Computed values

When the Hf_Y-V_Y associate in cubic yttrium sesquioxide (Ia-3, no. 206) (charge -1, spin 1/2, on the Y site with 6 O at a mean 2.28 Å and the Y site with 6 O at a mean 2.28 Å, about C1 symmetry, nucleus: O with 3 Y at 2.14 to 2.21 Å, 3.18 Å from the atom with the most spin) is calculated with PBEsol on HSE06 geometries (remark: this charge is never the stable one), the isotropic ¹⁷O hyperfine coupling a is -3.24 MHz, the axial ¹⁷O hyperfine coupling b (A∥ = a + 2b) is -9.82 MHz, the quadrupole coupling eQVzz/h of ¹⁷O is -2.01 MHz and the net spin on the atom (in its Voronoi cell) is 0.069 electrons.
We ran r2SCAN on HSE06 geometries on Si on Hf's site next to a vacancy of O in HfO2 (Pca21) (charge -1, spin 1/2, on the O site with 3 Hf at a mean 2.10 Å, about C1 symmetry, nucleus: O with 1 Si at 1.75 Å and 2 Hf at 2.08 to 2.24 Å, 1.75 Å from the atom with the most spin) (remark: the electron may be partly the host's own; in a test radical the isotropic part was over 25% off the all-electron value) and found that its isotropic ¹⁷O hyperfine coupling a is -20.6 MHz and its axial ¹⁷O hyperfine coupling b (A∥ = a + 2b) is -5.40 MHz.
We ran DD-PBE0 on HSE06 geometries on the Ca_Al-Zr_Al associate in α-aluminum(III) oxide (R-3c, no. 167) (charge -1, spin 1/2, about C3 symmetry, nucleus: O with 2 Al at 1.81 to 1.82 Å, 1 Zr at 2.14 Å and 1 Ca at 2.29 Å, 2.14 Å from the atom with the most spin, mean of 3 alike) and found that its isotropic ¹⁷O hyperfine coupling a is -1.38 MHz, its axial ¹⁷O hyperfine coupling b (A∥ = a + 2b) is -2.99 MHz, its quadrupole coupling eQVzz/h of ¹⁷O is -3.53 MHz and its net spin on the atom (in its Voronoi cell) is 0.033 electrons.
When the N_O-Na_i associate in α-quartz silicon(IV) oxide (P3221, no. 154) (charge +1, spin 1/2, about C1 symmetry, nucleus: O with 2 Si at 1.60 to 1.62 Å, 2.68 Å from the atom with the most spin) is calculated with r2SCAN on HSE06 geometries (remark: in a test radical the isotropic part was over 25% off the all-electron value), the isotropic ¹⁷O hyperfine coupling a is -3.94 MHz and the axial ¹⁷O hyperfine coupling b (A∥ = a + 2b) is -8.29 MHz.